First-principles data

gas-phase dissociation PdCl2(cod)⁺ → PdCl(cod)⁺ + Cl, cod: 1,5-cyclooctadiene; ωB97M-V//ωB97X-D3(BJ) (remark: not checked against measurements); dissociation energy at 0 K 1.39 eV
gas-phase dissociation TaCl3(NMe2)⁺ → TaCl3 + NMe2⁺ (rearranged); ωB97M-V//ωB97X-D3(BJ) (remark: not checked against measurements; a ground state's spin is unsure; spin-contaminated); dissociation energy at 0 K 2.95 eV
gas-phase dissociation ScCl2(NEt2)⁻ → ScCl(NEt2) + Cl⁻; ωB97M-V//ωB97X-D3(BJ) (remark: not checked against measurements); dissociation energy at 0 K 2.84 eV
gas-phase dissociation Pt(OH)(hfac)⁺ → Pt(OH) + hfac⁺ (rearranged), hfac: hexafluoroacetylacetonato; ωB97M-V//ωB97X-D3(BJ) (remark: not checked against measurements); dissociation energy at 0 K 4.69 eV
the gas-phase dissociation Mn(CF3)(CO)4⁺ → Mn(CF3)(CO)3 + CO⁺; ωB97M-V//ωB97X-D3(BJ) (remark: not checked against measurements; far from the other functionals; a ground state's spin is unsure); dissociation energy at 0 K 7.30 eV
gas-phase dissociation CoCp(CO)(SMe2)⁺ → Co(CO)(SMe2)⁺ + Cp; ωB97M-V//ωB97X-D3(BJ) (remark: not checked against measurements; the double hybrid and the other functionals disagree); dissociation energy at 0 K 2.91 eV
gas-phase dissociation MgCpCl⁺ → MgCp + Cl⁺; ωB97M-V//ωB97X-D3(BJ) (remark: not checked against measurements); dissociation energy at 0 K 9.16 eV
gas-phase dissociation In(OH)(Me-amd)2⁺ → In(Me-amd)2⁺ + OH, Me-amd: N,N'-dimethylacetamidinato; ωB97M-V//ωB97X-D3(BJ) (remark: not checked against measurements); dissociation energy at 0 K 1.72 eV
gas-phase dissociation Co(CO)2(NO)(PMe3)⁻ → Co(CO)2(PMe3) + NO⁻; ωB97M-V//ωB97X-D3(BJ) (remark: not checked against measurements; spin-contaminated); dissociation energy at 0 K 2.20 eV
gas-phase dissociation S(OtBu)2⁺ → S(OtBu)⁺ (as loosely held pieces) + OtBu; ωB97M-V//ωB97X-D3(BJ) (remark: not checked against measurements); dissociation energy at 0 K 3.20 eV
gas-phase dissociation YCl2(NMe2)⁺ → YCl(NMe2)⁺ + Cl; ωB97M-V//ωB97X-D3(BJ) (remark: not checked against measurements); dissociation energy at 0 K 3.27 eV
gas-phase dissociation Mo(NMe2)4⁺ → Mo(NMe2)3 + NMe2⁺ (rearranged); ωB97M-V//ωB97X-D3(BJ) (remark: not checked against measurements); dissociation energy at 0 K 3.37 eV
the gas-phase dissociation Y(OH)(OEt)2⁻ → Y(OEt)2 + OH⁻; ωB97M-V//ωB97X-D3(BJ) (remark: not checked against measurements); dissociation energy at 0 K 3.92 eV
gas-phase dissociation S(OH)(OtBu)⁺ → S(OtBu) + OH⁺; ωB97M-V//ωB97X-D3(BJ) (remark: not checked against measurements); dissociation energy at 0 K 8.15 eV
the gas-phase dissociation Mo(vtms)(CO)5⁻ (in loosely held pieces) → Mo(CO)5⁻ + SiMe3(vinyl), vtms: vinyltrimethylsilane; ωB97M-V//ωB97X-D3(BJ) (remark: not checked against measurements); dissociation energy at 0 K 0.21 eV
gas-phase dissociation VHEt3⁻ → VEt3⁻ (rearranged) + H; ωB97M-V//ωB97X-D3(BJ) (remark: not checked against measurements); dissociation energy at 0 K 2.98 eV
gas-phase dissociation ZrPh(OMe)3⁺ (rearranged) → Zr(OMe)3 + Ph⁺; ωB97M-V//ωB97X-D3(BJ) (remark: not checked against measurements); dissociation energy at 0 K 3.97 eV
gas-phase dissociation LaH(NEtMe)2⁻ → La(NEtMe)2 + H⁻; ωB97M-V//ωB97X-D3(BJ) (remark: not checked against measurements); dissociation energy at 0 K 2.61 eV
gas-phase dissociation Co(EtCp)(OH)⁻ → Co(OH)⁻ + EtCp; ωB97M-V//ωB97X-D3(BJ) (remark: not checked against measurements); dissociation energy at 0 K 3.29 eV